Within HISS, the (10-11) surface of body-centered cubic vanadium metal (d_slab = 10.2 Å) (remark: doubtful: it includes the strain energy of another functional's geometry) is found to have a surface energy of 2.69 J/m2. In experiments on V (bcc, Im-3m), the mean surface energy is 2.5 J/m².
Within SCAN+rVV10, the (100) surface of YAg8 [I4/mmm] (8.8 Å film) (remark: doubtful: it includes the strain energy of another functional's geometry) is found to have a surface energy of 1.20 J/m2.